Calculations on Zn substituting for Ga in GaAs (I-4m2) (under -3% of biaxial strain in the (001) plane, 1 in 16) with LDA (remark: doubtful: it includes the strain energy of another functional's geometry) yield an energy of substitution of 0.53 eV.
Calculations on oxygen on the nitrogen site (site 4 of 4) in Sn3N4 (No. 159) (site fraction 1/16) with PBEsol yield an energy of substitution of -2.45 eV.
Calculations on Mo substituting for W in WO3 (P4/nmm) (under -1% of biaxial strain in the (001) plane, 1 in 8) with PET-OMAD-S (machine-learned potential) yield an energy of substitution of 0.92 eV.
Calculations on indium on the zinc site in ZnGaAlO4 (No. 74) (site fraction 1/4) with r2SCAN yield an energy of substitution of 2.44 eV.
With r2SCAN+rVV10, we obtain for phosphorus on the sulfur site (site 5 of 6) in W3MoS6Se2 (No. 6) (site fraction 1/12) (remark: doubtful: it includes the strain energy of another functional's geometry) an energy of substitution of 1.78 eV.
Calculations on tin on the aluminum site (next to 8 Rh) in IrRh4Al5 (No. 83) (site fraction 1/15) with PBEsol yield an energy of substitution of 2.13 eV.
Calculations on bromine on the tellurium site in InBTeF4 (No. 216) (site fraction 1/4) with PBE yield an energy of substitution of -1.44 eV.
Calculations on cadmium on the aluminum site in AlGa3As4 (No. 221) (site fraction 1/4) with PBEsol yield an energy of substitution of 0.63 eV.
Calculations on palladium on the cobalt site (site 1 of 2) in LiCo2 (No. 194) (site fraction 1/24) with PBEsol yield an energy of substitution of -0.35 eV.
Calculations on nitrogen on the carbon site (site 1 of 2) in Zr5Al2C3 (No. 166) (site fraction 1/9) with LDA (remark: doubtful: it includes the strain energy of another functional's geometry) yield an energy of substitution of -2.90 eV.
Calculations on vanadium on the hafnium site (site 1 of 3) in Hf3TaNb2N6 (No. 156) (site fraction 1/12) with MACE-MPA-0 (machine-learned potential) yield an energy of substitution of 1.89 eV.
With PBEsol, we obtain for B substituting for C in FeCSe3 (R-3c) (1 in 6) an energy of substitution of -1.82 eV.
Calculations on Si substituting for Al (site 3 of 5) in InAl5N6 (P3m1) (1 in 20) with PBEsol (remark: doubtful) yield an energy of substitution of 1.66 eV.
Calculations on Bi substituting for Ta in TaNbVN3 (R3) (1 in 4) with LAK (remark: doubtful: it includes the strain energy of another functional's geometry) yield an energy of substitution of 7.81 eV.
With MACE-MPA-0+D3(BJ) (machine-learned potential), we obtain for tin on the aluminum site in AlGaH6 (No. 74) (site fraction 1/4) an energy of substitution of 1.72 eV.
Calculations on barium on a lattice site in body-centered cubic Rb (site fraction 1/32) with PBE+D3(BJ) (remark: doubtful: it includes the strain energy of another functional's geometry) yield an energy of substitution of 0.57 eV.